Formula  Case  Functional  Remark  N↑ − N↓ summed over all Cl atoms [electrons]  N↑ − N↓ summed over all O atoms [electrons]  N↑ − N↓ summed over all Si atoms [electrons]  N↑ − N↓ summed over all Zr atoms [electrons]
monoclinic O2Zr  chlorine–silicon defect pair (Cl(O)–Si(Zr)), charge state 0, total spin 1/2, O site with CN = 3 (avg. O–Zr 2.09 Å), point group ≈ C1  PBEsol on HSE06 geometries  this charge is never the stable one  0.01  0.31  0.00  0.68